Simulation summary

PBEsol+DMFT gives ScZrCoZn (P4mm) a largest long-lived d-shell local moment in the paramagnetic state of 0.489 μ_B, a largest instantaneous d-shell magnetic moment of 1.506 μ_B and a quasiparticle mass renormalisation of 1.386.
PBEsol+DMFT gives ScCo2In (Cmmm) a largest long-lived d-shell local moment in the paramagnetic state of 0.119 μ_B, a largest instantaneous d-shell magnetic moment of 1.397 μ_B and a quasiparticle mass renormalisation of 1.360.
PBEsol+DMFT predicts that Cd1 Co6 In2 Sc3 (C2/m) has a largest long-lived d-shell local moment in the paramagnetic state of 0.203 μ_B, a largest instantaneous d-shell magnetic moment of 1.396 μ_B and a quasiparticle mass renormalisation of 1.507.
PBEsol+DMFT gives Ge1 Mo1 Si1 (P3<sub>2</sub>12) a largest long-lived d-shell local moment in the paramagnetic state of 0.000 μ_B and a largest instantaneous d-shell magnetic moment of 1.695 μ_B.
PBEsol+DMFT gives Ba2 Mn1 O6 Te1 (Fm-3m) ((001)-plane biaxial strain: +0.75%) (remark: not the ground state) a largest long-lived d-shell local moment in the paramagnetic state of 4.808 μ_B and a largest instantaneous d-shell magnetic moment of 4.828 μ_B.
PBEsol+DMFT predicts that Ga4 Hf1 V2 (I4/mmm) has a largest long-lived d-shell local moment in the paramagnetic state of 0.224 μ_B, a largest instantaneous d-shell magnetic moment of 1.897 μ_B and a quasiparticle mass renormalisation of 1.240.
PBEsol+DMFT gives MnNi3Ga2 (P-3m1) (-1.5% biaxial strain in the (0001) plane) a largest long-lived d-shell local moment in the paramagnetic state of 3.446 μ_B and a largest instantaneous d-shell magnetic moment of 3.616 μ_B.
PBEsol+DMFT gives Mo1 Se1 Te3 Ti1 (P3m1) a largest long-lived d-shell local moment in the paramagnetic state of 0.116 μ_B, a largest instantaneous d-shell magnetic moment of 1.803 μ_B and a quasiparticle mass renormalisation of 1.132.
PBEsol+DMFT predicts that Ca2 Ge3 Ru4 Si1 Sr2 (I4mm) has a largest long-lived d-shell local moment in the paramagnetic state of 0.061 μ_B, a largest instantaneous d-shell magnetic moment of 1.401 μ_B and a quasiparticle mass renormalisation of 1.076.
PBEsol+DMFT gives Al1 Rh2 Zn1 (P4/mmm) a largest long-lived d-shell local moment in the paramagnetic state of 0.042 μ_B, a largest instantaneous d-shell magnetic moment of 1.093 μ_B and a quasiparticle mass renormalisation of 1.103.
PBEsol+DMFT gives Mn1 O6 Se1 Sr2 (I4/m) (lattice parameters set to Sr<sub>2</sub>MnTeO<sub>6</sub> values) a largest long-lived d-shell local moment in the paramagnetic state of 3.253 μ_B and a largest instantaneous d-shell magnetic moment of 3.447 μ_B.
PBEsol+DMFT predicts that CV2 (P-3m1) (+1% uniaxial strain along [0001]) has a largest long-lived d-shell local moment in the paramagnetic state of 0.058 μ_B, a largest instantaneous d-shell magnetic moment of 1.774 μ_B and a quasiparticle mass renormalisation of 1.214.